DFT results

1. Rb2OsNbO6 (Fm-3m): DFT-r2SCAN density 7.20 g/cm³, cohesive energy 5.34 eV/atom, states at Fermi level 0.10 per eV per atom
2. LiCrSe2 (P6_3/mmc): DFT-r2SCAN net magnetic moment 0.00 μB/atom
3. NaNi2GeO6 (C2/m), compare: mixture: PBE against the same mixture energy in PBE above the mixture of its competing phases -14 meV per atom
4. EuZr(BO3)2 (R-3c): DFT-r2SCAN volume 12.2 Å³/atom
5. Cu3Hg2S2Cl3 (C2/m): r2SCAN+rVV10 formation energy -0.52 eV/atom
6. Co3GeSi2 (P2_12_12_1): r2SCAN, from the Fermi surface mean plasma frequency 0.89 eV
7. Ca2PoBr2 (R-3m): rev-vdW-DF2 formation energy -1.82 eV/atom
8. Mn4FeIr (Amm2): DFT-r2SCAN formation energy -0.17 eV/atom
9. La2PtSi2 (Cmcm): DFT-r2SCAN volume 23.9 Å³/atom
10. BaZnO2 (I-42d): DFT-r2SCAN computed least direct gap 2.92 eV
11. NaMg2PBr2 (P-3m1), gap: G0W0, wavelength: 589, thickness: 500: r2SCAN+rVV10 with independent particles and G0W0's gap, at long wavelengths long-wave refractive index by independent particles 1.97, long-wave birefringence by independent particles 0.083
12. CaMgVN3 (Cc): DFT-r2SCAN formation energy -1.27 eV/atom
13. Ag2CoCrO4 (P-3m1): r2SCAN+U net magnetic moment 0.00 μB/atom
14. SClF (P21): r2SCAN+D4 formation energy -0.69 eV/atom
15. La(BrO)(CO3) (Amm2): derived from G0W0 from HSE06 widening of HSE06's gap by G0W0 1.94 eV
16. rubidium hexafluororuthenate(V) (RbRuF6) (R-3): DFT-r2SCAN density 3.98 g/cm³, energy above competing phases -182 meV/atom, cohesive energy 3.94 eV/atom